* amorphous InGaZnO4 surface bearing 6.9 OH groups per nm², reaction O-Si(SiCl3)Cl2* + H2O → O-Si(SiCl3)Cl(OH)* + HCl (co-reactant's ligand exchange; following O-H* + Si2Cl6 → O-Si(SiCl3)Cl2* + HCl; the grafted Si is bonded to one O of the surface; SiCl3 = trichlorosilyl), 1.16 nm² cell: rev-vdW-DF2//r²SCAN+rVV10 (remark: not checked against measurements; one patch of a glass that a learned potential made) adsorption energy before reaction (negative if bound) -0.63 eV, reaction energy (from the separated reactants to the separated products) -0.10 eV, reaction energy (from the separated reactants to the separated products, at the best site found) -0.32 eV, reaction energy (from the separated reactants to the adsorbed products, before desorption) -0.44 eV, desorption energy of the gaseous product 0.34 eV
* alpha-quartz silicon dioxide, defect pair of an interstitial Cu atom and C incorporated on the O sublattice, charge +1, spin 1, about C1 symmetry, nucleus: Si with 3 O at 1.61 to 1.62 Å and 1 C at 1.79 Å, 1.79 Å from the atom with the most spin: HSE06 (remark: the ground state is unsure; the isotropic part lacks core polarization) principal ²⁹Si hyperfine value (smallest in size) 19.3 MHz, principal ²⁹Si hyperfine value (middle in size) 21.7 MHz, principal ²⁹Si hyperfine value (largest in size) 23.8 MHz